First-principles data

Calculations on an In atom (neighbours O at 2.14, 2.16, 2.19, 2.20 and 2.20 Å; H at 1.92 Å; nearest metal In at 3.12 Å; 1.92 Å from the defect) at an O vacancy holding one H (charge -1; as H on metal; the missing O was bonded to 3 In and 1 Ga; nearest metals In at 2.1 Å, In at 2.3 Å, Ga at 2.4 Å, In at 2.6 Å and Ga at 3.7 Å) in amorphous InGaZnO4 with r2SCAN ΔSCF (remark: not checked against measurements; a learned potential made the glass; metals trap two of the electrons, and in HSE06 such forms are almost never as stable as charge +1; without the cell's charged background, about 0.2 eV higher per unit of positive charge) yield an In 3d core-level shift (CLS) from the mean In binding energy in the pristine film of -0.25 eV.